Crystal, Space group, Theory, Formation enthalpy [eV per atom]
Mn₃CoAs₄, P-3m1, r2SCAN, -0.39
La₇Ni₁₆, I-42m, r2SCAN, -0.28
K₂BeS₂, Ibam, r2SCAN, -1.34
Mn₃Co₂As₅, P6₃/mmc, r2SCAN, -0.36